crystal; case; functional; remark; result
an isolated pair of neutral K and Sn atoms; lowest electronic state found, spin-unrestricted; scalar-relativistic LDA; unlike r2SCAN's; "2M_S at R = 0.5 Å 1; 2M_S at R = 0.9 Å 1"
12-cation-layer free-standing (100) slab of NaCl-type MgO (Fm-3m); bare; r2SCAN+rVV10; not checked against measurements; "average cation Bader charge in cation layer 1 from the surface (averaged over both surfaces) 1.68 e; average cation Bader charge in cation layer 2 from the surface (averaged over both surfaces) 1.67 e; average cation Bader charge in cation layer 3 from the surface (averaged over both surfaces) 1.67 e; average cation Bader charge in cation layer 4 from the surface (averaged over both surfaces) 1.67 e; average cation Bader charge in cation layer 5 from the surface (averaged over both surfaces) 1.67 e; average cation Bader charge in cation layer 6 from the surface (averaged over both surfaces) 1.67 e"